DFT results

Within MACE-MPA-0 (machine-learned potential), a neutral Sc monovacancy (next to 3 As and 3 Sb) in Sc₆Sb₂As₃Te in C2/m, no. 12 (pure-element reservoirs, 36-atom supercell) is found to have a ΔE_f of 3.2 eV.

Within r2SCAN, a neutral Mg-on-Cd antisite (site 1 of 3) in MgCd5Te6 in P-4m2 (24-atom cell, from the pure elements) is found to have a ΔE_f of -1.0 eV.

Within PBEsol, a neutral Cu-on-Zn antisite (site 3 of 4) in Ru2CuZn9 in P4/mmm (48-atom cell, from the pure elements) is found to have a ΔE_f of 0.2 eV.

Within r2SCAN+D3(BJ), a neutral O monovacancy in Sc₆Cu₂O in P2₁/c, no. 14 (pure-element reservoirs, 36-atom supercell) is found to have a ΔE_f of 6.9 eV.